Computed values

Formula & System & Functional & Remark & EB(W 4f7/2) (EF = 0, calibrated to one experimental line) [eV] & ΔBE(W 4f7/2) vs. the substrate peak [eV] \\
\hline
pristine tungsten (110) substrate & surface W atom (bonded to 10 W, and to N of the adsorbate; 0.2 Å above the adsorbate-free surface's top heavy atom; one of 3 alike) beside intact adsorbed Hf(NEtMe)4, coverage 0.67 per nm² & PBEsol ΔSCF on r²SCAN+rVV10 geometries & its lab check passed, but had no case like this & 31.30 & -0.10 \\